First-principles data

r2SCAN gives Ag in an interstitial position (Ag_i) in corundum (Al2O3) (lowest-energy configuration for each charge state) (remark: the same atoms are lower as another defect; not checked against measurements) a relaxation volume at charge +3, Fermi level at the top of the valence band of 21.4 Å^3 and a charge-state +3 relaxation volume, Fermi level pinned to the conduction band edge of 45.2 Å^3.
DD-r2SCAN gives the Li-Li pair (Li_i–Li_Ga) in GaN (lowest-energy configuration for each charge state) (remark: not checked against measurements) a relaxation volume at charge +1, Fermi level at the top of the valence band of 7.2 Å^3, a charge-state +1 relaxation volume, Fermi level pinned to the conduction band edge of 13.3 Å^3, a dΔE_f/dε for (001) in-plane biaxial strain (positive in tension), q = +1, εF = 0 at the VBM of -197 meV/%, a rate of change of the formation energy with uniaxial-stress tensile strain along [100], q = +1, Fermi energy at the valence band edge, lowest value over orientations of -71 meV/% and a max. dE_f/dε over orientations (uniaxial stress ∥ [100], tensile ε > 0, q = +1, EF = E_VBM) of -64 meV/%.